Simulation summary

GaZnSr(100) surface (space group No. 44), 9.2-Å-thick slab by r2SCAN+SOC (remark: doubtful: it includes the strain energy of another functional's geometry) → surface energy 0.9 J/m2